DFT results

SrMnSi2O7 (Cmcm); PBE+U; heat of formation: -2.82 eV atom⁻¹